Computed values

Within transition-state theory on optB88-vdW//r2SCAN+rVV10, Hf(NO3)4 adsorbed on amorphous SiO2 with a methylated surface, used as a model of SiOCH, having 2.8 Si-CH3 and 1.4 OH per square nanometer (1.45 nm² cell, gas at 10 Pa) (remark: not checked against measurements; one patch of a glass that a learned potential made; the slab may have a lower form) is found to have a log10(θ) at adsorption-desorption equilibrium for the intact molecule, 250 °C, reactions ignored of -5.1.